Simulation summary

crystal & symmetry & theory & calculated E$_{onset}$ − E$_{g}$ [eV] & photon energy at which the direct absorption coefficient reaches 10 μm⁻¹ [eV] & α$_{dir}$(589 nm) [per μm] & limiting efficiency of a 0.5-micrometre-thick solar cell based on the direct absorption spectrum [%] \\
\hline
RuSe2 & Pnnm & r2SCAN shifted to the HSE06 gap & 0.61 & 2.13 & 6.7 & 14.3 \\
Rb$_{2}$Ni$_{3}$S$_{4}$ & P6$_{3}$/mmc & r2SCAN shifted to the HSE06 gap & 0.37 & 2.93 & 0.00 & 8.1 \\
K$_{3}$Na$_{3}$ScCl$_{8}$ & R$\bar{3}$m & r2SCAN+rVV10 shifted to the HSE06 gap & 0.09 & 7.01 & 0.17 & 7.8 \\
magnesium scandium selenide (MgSc$_{2}$Se$_{4}$) & I$\bar{4}$2d & r2SCAN shifted to the HSE06 gap & 0.26 & 2.81 & 0.79 & 17.3 \\